Formula & Space group & Case & Theory & Remark & Vertical emission energy if radiative (electron capture at charge +1) [eV] & Vertical photoionization energy (electron release from charge 0) [eV] \\
\hline
monoclinic HfO2 & P21/c & Mo on Hf's site, net spin 1 μB at charge +1 and 2 μB at charge 0 & HSE & such energies were too low in their lab check & 2.06 & 4.09 \\